First-principles data

SrCu4S3 (No. 63) by r2SCAN -> mean atoms-in-molecules (AIM) charge on Sr 1.54 e, mean atoms-in-molecules (AIM) charge on Cu 0.39 e, mean atoms-in-molecules (AIM) charge on S -1.04 e
C22H28Ag2N4O10S2 (No. 2) by r2SCAN+rVV10 -> electric field gradient (EFG) Vzz at silver nuclei -22.7 ×10²¹ V/m², EFG asymmetry parameter η at the Ag site 0.18, electric field gradient (EFG) Vzz at sulfur nuclei -1.12 ×10²¹ V/m², EFG asymmetry parameter η at the S site 0.27, absolute value of the nuclear quadrupole coupling constant of sulfur 1.87 MHz, max. NQR freq. (S) 0.948 MHz
Sr2PtAgN (No. 123) by r2SCAN -> Re εr at 633 nm wavelength -1.1, imaginary part of the dielectric function at 633 nm 7.0
MgMn4P2 (No. 65) by r2SCAN -> avg. Bader vol. (Mg) 6.8 Å³, avg. Bader vol. (Mn) 13.5 Å³, avg. Bader vol. (P) 21.8 Å³
C12H16N6NiO2S2 (No. 2) by r2SCAN+rVV10 -> width of the fully spin-polarized energy window below the VBM 0.00 eV, opposite-spin conduction band edge above the CBM 0.03 eV
Ni8AlP2 (Immm) by r2SCAN -> electric field gradient (EFG) Vzz at aluminum nuclei 0.55 ×10²¹ V/m², EFG asymmetry parameter η at the Al site 0.10, absolute value of the nuclear quadrupole coupling constant of aluminum 1.94 MHz, max. NQR freq. (Al) 0.582 MHz, electric field gradient (EFG) Vzz at phosphorus nuclei -2.04 ×10²¹ V/m², EFG asymmetry parameter η at the P site 0.75
La2MnIr3 (No. 166) by r2SCAN -> lanthanum 5d density of states at the Fermi energy per eV per lanthanum atom 0.51, lanthanum 4f density of states at the Fermi energy per eV per lanthanum atom 0.075, manganese 3d density of states at the Fermi energy per eV per manganese atom 0.53, iridium 5d density of states at the Fermi energy per eV per iridium atom 0.42
LiBH4 (No. 40) by HSE06 -> calculated electronic band gap 6.8 eV